First-principles data

PET-OMAD-S+D3(BJ) (machine-learned potential) gives Al5N2PAs2 (R3m, #160) (under 8 GPa pressure) a cell volume per atom of 15.3 A^3/atom.

r²SCAN predicts that anti-ThCr2Si2-type Er2BiO2 has a mean density of states in a window of roughly ±0.2 eV centred on EF of 2.022 states/eV per atom, a spin polarization around the Fermi energy of -94.66 % and a largest on-site spin moment of 2.748 μ_B.

MACE-MPA-0 (machine-learned potential) predicts that Cu2AlGa3O8 (R-3m, #166) has a bulk modulus B of 152 GPa.

GGA-PBEsol predicts that TaNbAsP3 (P1, #1) has a cell volume per atom of 16.1 A^3/atom.

r²SCAN predicts that ZnAlInO4 (Imma, #74) has a largest normal-mode wavenumber at the simulation cell's Brillouin-zone center of 670.0 cm⁻¹ and a mixing enthalpy with respect to Fd-3m ZnAl2O4 and Fd-3m ZnIn2O4 of 71.15 meV/atom.

rev-vdW-DF2 gives HgF2 (Fm-3m) a lowest optical-branch frequency at the BZ center (negative for an imaginary mode) of 190.2 cm⁻¹.

SCAN0 predicts that KNaGe2H6 (Pm) has a calculated Eg (direct) of 3.784 eV.

r²SCAN+SOC gives Ti3P (Pm-3n, #223) an enthalpy of formation of -0.62 eV atom⁻¹.